DFT results

1. V<sub>4</sub>C<sub>3</sub> [Cmmm]: GFN1-xTB (tight binding) cell volume per atom 9.7 Å³/atom